Formula & Case & Theory & Result \\
\hline
gaseous SbCl2 & - & PBE0-D3(BJ) & r(Sb-Cl) between the central atom and the ligand 2.336 Å; IAO net atomic charge on the central antimony atom 0.70 e; Bader partial charge on the Sb centre 1.08 e \\
gaseous SbClBr⁺ & singlet, cation of: bromochloroantimony & ωB97X-D3(BJ) & r(Sb-Cl) 2.243 Å; r(Sb-Br) 2.376 Å; Br–Sb–Cl valence angle 100 degrees \\